Crystal  Space group  Method  Result
Mg2ZnO3 (magnesium zinc oxide)  P-3m1  r²SCAN  avg. Bader vol. (Mg) 4.5 Å3; avg. Bader vol. (Zn) 8.5 Å3; avg. Bader vol. (O) 13.1 Å3
La2AuGa3  Pmm2  r²SCAN  stiffness coefficient c11 70.5 GPa; stiffness coefficient c12 64.5 GPa; stiffness coefficient c13 51.5 GPa; stiffness coefficient c22 128 GPa; stiffness coefficient c23 55.0 GPa; stiffness coefficient c33 152 GPa
Rb3Mn4F12 (rubidium manganese fluoride)  Im-3m  r2SCAN+U  magnetization M 1.00 μB per atom
Y5W2C7 (yttrium tungsten carbide)  Cmmm  r²SCAN  average interband ε₂ between 800 and 2500 nm 17
C16H13N3O5  P21  r2SCAN+rVV10  electron density-of-states effective mass 8.6 m_0; electron effective density of states (Nc) at 300 K 6.4e+20 per cm³; energy distance from the lowest conduction band to the next 0.00 eV; effective hole mass 4.6 m_0; m*_DOS,h 9.2 m_0; effective DOS Nv (T = 300 K) 7e+20 per cm³
Ba-Al-Sn compound Ba2AlSn3  Cm  r²SCAN  5d-projected local density of states at the Fermi level per eV per barium atom 0.52; 3p-projected local density of states at the Fermi level per eV per aluminum atom 0.47; 5s-projected local density of states at the Fermi level per eV per tin atom 0.023; 5p-projected local density of states at the Fermi level per eV per tin atom 0.27
CaIn2Ga2  I4/mmm  r²SCAN  gallium 4p occupation number per atom 2.5; normalized first moment of the occupied Ga 4p projected density of states about EF -3.33 eV
CoPt(NH3)4(C2O4)2·4H2O  I222  r2SCAN+U+rVV10 shifted to the HSE06 gap  direct absorption onset at α = 1 μm⁻¹ 4.52 eV; theoretical absorption onset energy minus bandgap 0.03 eV; direct absorption onset at α = 10 μm⁻¹ 4.57 eV; direct contribution to the absorption coefficient at 589 nm 0.00 per μm; photovoltaic efficiency limit of a 0.5 μm film from direct optical transitions 0.0 %
SrRhBi3  Pmn21  r2SCAN+rVV10  mean atoms-in-molecules (AIM) charge on Sr 1.39 e; mean atoms-in-molecules (AIM) charge on Rh -0.74 e; mean atoms-in-molecules (AIM) charge on Bi -0.22 e
CaIrP  I41md  r²SCAN  imaginary part of the interband dielectric function at 3 eV 9.2; imaginary part of the interband dielectric function at 5 eV 4.0
NbCoGe  Pnma  r²SCAN  (ρλ)_max (worst transport axis) 56.7 ×10⁻¹⁶ Ω m²
C20H13ClO2S  P-1  r2SCAN+rVV10  valence-band hole effective mass at an angle of 3° to c 2.9 m_0; effective mass of holes in a direction inclined at 13° to [110] 10 m_0; effective mass of holes in a direction inclined at 16° to [1−10] 21 m_0
Ba6Pd2S (barium palladium sulfide)  P21/c  r²SCAN  5d-projected local density of states at the Fermi level per eV per barium atom 0.77; 4d-projected local density of states at the Fermi level per eV per palladium atom 0.058; 3p-projected local density of states at the Fermi level per eV per sulfur atom 0.10
M-YbTaO4  -  r²SCAN  oxygen 2p occupation number per atom 4.9; band center ε_2p − E_VBM of occupied O states -2.61 eV
Sr-Cu-Au compound Sr8CuAu2  C2/m  r²SCAN  EFG Vzz (Cu) -1.57 ×10²¹ V/m²; ηQ(Cu) 0.65; magnitude of the Cu quadrupole coupling constant 8.37 MHz; Cu NQR frequency ν_NQR (highest line) 4.47 MHz
LiPu4F10  P-1  r2SCAN+U  electronic DOS at the Fermi energy 0.75 per eV per atom
C10H10O5Pb  P-1  HSE  theoretical direct band gap 4.81 eV; theoretical energy gap including spin-orbit interaction 4.65 eV; theoretical lowest direct bandgap including spin-orbit interaction 4.79 eV
NaCuTiTeSe2  P21/m  r²SCAN  copper 3d occupation number per atom 9.7; normalized first moment of the occupied Cu 3d projected density of states about EF -3.03 eV; titanium 3d occupation number per atom 2.7; normalized first moment of the occupied Ti 3d projected density of states about EF -2.97 eV; tellurium 5s occupation number per atom 1.8; normalized first moment of the occupied Te 5s projected density of states about EF -11.67 eV
K3MgCl5 (potassium magnesium chloride)  I4/mcm  r2SCAN+rVV10  energy separation ΔE to the next valence band 0.06 eV
K-Au-In compound KAu3In4  P4/mmm  r²SCAN  imaginary part of the interband dielectric function at 0.5 eV 51; imaginary part of the interband dielectric function at 0.75 eV 38; imaginary part of the interband dielectric function at 1 eV 39; imaginary part of the interband dielectric function at 1.25 eV 38; imaginary part of the interband dielectric function at 1.5 eV 31; imaginary part of the interband dielectric function at 2 eV 16
Rb2TlRhF6 (rubidium thallium rhodium fluoride)  Fm-3m  r²SCAN  mean atoms-in-molecules (AIM) charge on Rb 0.92 e; mean atoms-in-molecules (AIM) charge on Tl 0.93 e; mean atoms-in-molecules (AIM) charge on Rh 1.62 e; mean atoms-in-molecules (AIM) charge on F -0.73 e
Cr-Co compound CrCo3  I4/mmm  r²SCAN  magnetization M 0.32 μB per atom
Ac2VN3 (actinium vanadium nitride)  C2/c  r²SCAN  nitrogen 2p occupation number per atom 3.9; normalized first moment of the occupied N 2p projected density of states about EF -3.99 eV
Ca-Mg-Pd-Ga compound Ca2MgPd4Ga3  P-4m2  r²SCAN  EFG Vzz (Ca) 1.13 ×10²¹ V/m²; ηQ(Ca) 0.10; magnitude of the Ca quadrupole coupling constant 1.11 MHz; Ca NQR frequency ν_NQR (highest line) 0.239 MHz